{"compound": "Cu4 Mg3 O8 Te1", "space_group": "R-3m", "method": "r2SCAN+rVV10", "density [g/cm³]": 5.20, "energy above competing phases [meV/atom]": 81, "cohesive energy [eV/atom]": 4.57}
{"compound": "Ag3 Sc1", "space_group": "I4/mmm", "method": "r²SCAN", "magnetic moment [μB per atom]": 0.0}
{"compound": "Cu2 Mg1 S4 Si1", "space_group": "I-42m", "system": "face: (0 0 1)", "method": "r2SCAN+rVV10", "remark": "with most of the surface rearranged", "mean surface energy of the equilibrium shape [J/m²]": 0.77, "share of the equilibrium shape on its main form of face [%]": 28, "flatness of the equilibrium shape": 1.31, "elongation of the equilibrium shape": 1, "sphericity of the equilibrium shape": 0.95, "formation energy of a 5 nm particle [eV per atom]": -0.734}
{"compound": "Be1 C1 N1 Re1", "space_group": "P63mc", "method": "r²SCAN", "density [g/cm³]": 10.27, "energy above competing phases [meV/atom]": 350, "cohesive energy [eV/atom]": 6.13}